1. Heusler FeCo2Si, +5.4% shear strain between [001] and [110]: WC magnetic moment 1.29 Bohr magnetons per atom; vs experiment: unstrained FeCo2Si (L2_1, Fm-3m): saturation moment per atom 1.477 μB (10.2 K)